## Ta_Ru substitutional defect in amorphous Ru50Ti50, averaged over sites
RPBE on r2SCAN geometries results
remark: the same calculation in r2SCAN missed its lab check; a learned potential made the glass; only 2 sites gave a value; sites were chosen for an easy hop of the host's atom
activation energy offset from ruthenium self-diffusion by vacancy hopping (migration energy difference minus vacancy binding energy): 0.28 eV

## amorphous In-Ga-Zn oxide (In:Ga:Zn = 5:1:6), Zn atom (bonded to 4 O; 3.93 Å from the defect) at an O vacancy holding one H (charge -1; as H on metal; the missing O was bonded to 2 In and 1 Ga; nearest metals Ga at 1.6 Å, In at 1.7 Å, In at 2.4 Å, Zn at 3.3 Å and Zn at 3.7 Å)
DFT (r2SCAN) results
remark: such values missed their lab check; a learned potential made the glass; it may ionize in a larger cell; metals trap two of the electrons, and in HSE06 such forms are almost never as stable as charge +1
zinc-67 quadrupolar coupling C_Q: 25.8 MHz
asymmetry parameter of the nuclear quadrupole interaction: 0.82

## the gas-phase protolysis Ta(CH3)3Cl2 + HCOOH → Ta(HCOO)(CH3)2Cl2 + CH4
ωB97M-V//ωB97X-D3(BJ) results
remark: this method missed its lab check on activation energies
enthalpy barrier at 298 K with respect to the free reactants on the singlet potential energy surface: 3.6 kJ mol⁻¹

## indium zinc oxide (amorphous, 2 In per 1 Zn), In atom (with a share of the trapped electrons; neighbours O at 2.15, 2.23, 2.25 and 2.37 Å; nearest metal In at 3.02 Å; 3.83 Å from the defect) at interstitial H (charge -1; as a hydroxyl; nearest metals In at 2.6 Å, In at 2.8 Å, In at 2.8 Å, In at 2.8 Å and In at 3.2 Å)
LAK ΔSCF on r2SCAN geometries results
remark: not checked against measurements; a learned potential made the glass; it may ionize in a larger cell; metals trap two of the electrons, and in HSE06 such forms are almost never as stable as charge +1; includes a lasting rearrangement of the glass; without the cell's charged background, about 0.2 eV higher per unit of positive charge
ΔBE(In 3d) relative to the In mean in the defect-free film: -0.03 eV